Compound, Space group, Case, Functional, Remark, E_vac − E_F [eV]
AlCu2Ba, P63/mmc, "(10-10) facet, 3.7 Å thick", DFT (PBEsol), doubtful, 3.6
NiCoFe2, R3m, "(11-20) facet, 3.7 Å thick", DFT (PBEsol), -, 4.4
TlOsOCl4, -, "arsenic on the oxygen site in a sheet, substituted fraction x = 1/4", HSE12s+SOC, -, 7.0
LaRhPdSbAs, -, "(100) film, about 9 Å thick (on the ordered crystal's own axes), with Ir for the outermost Rh", DFT (PBEsol), -, 4.2
Al4Pd5Ta, P4/mmm, "(101) facet, 8.7 Å thick", HSE06 hybrid DFT, "doubtful: the k-mesh, or the interpolation on it, may be too coarse", 4.2
La2SbO2, I4/mmm, "(101) facet, 11.5 Å thick", r2SCAN+SOC, "doubtful: the cells may differ in a second way, such as a distortion that only some of them made, so their differences needn't come from the stated change", 2.0
LaBa3O4, Pmn21, "(110) facet, 11.5 Å thick", optPBE-vdW, -, 2.4
Mo3Nb2Ta, P4/mmm, "(110) facet, 9.0 Å thick", r2SCAN meta-GGA, -, 4.5
MnFe2Ge, F-43m, "(110) surface, 4.0 Å film", DFT (PBEsol), -, 4.7
RuV8, I4/mmm, "(101) facet, 8.4 Å thick", r2SCAN meta-GGA, -, 3.9
Al2CuTi, R-3m, "(11-20) facet, 7.1 Å thick", DFT (PBEsol), -, 4.0
ZnNiY2, P4/mmm, "(110) facet, 12.1 Å thick", r2SCAN meta-GGA, -, 3.4